Ba2TaO4 (I4/mmm, #139) by r²SCAN => lowest zone-center optical phonon frequency 93 1/cm, ω_max(Γ) without LO-TO splitting 543 1/cm